First-principles data

Task: estimate the PBEsol result for the W-Al compound W2Al (#164).
Answer: resistivity at 300 K 15.9 μΩ cm

Task: estimate the PBEsol result for the Sr-Mg-Li compound Sr2MgLi (#99).
Answer: resistivity at 300 K 18.2 μΩ cm